First-principles data

Calculations on an atomically thin sheet of W$_2$S$_3$Se (strained +1% along both in-plane axes) with PBE0@PBE (remark: doubtful) yield an E$_{vac}$ − E$_{CBM}$ of 3.6 eV.